DFT results

crystal	space group	case	functional	phononic part of the thermal conductivity for heat flow along the crystallographic a axis [W/(m·K)]	lattice thermal conductivity κ_l in the b direction [W/(m·K)]	c-axis lattice thermal conductivity [W/(m·K)]
AsCdGaS	R3m	calculated at 300 K	DFT-r2SCAN	15	15	12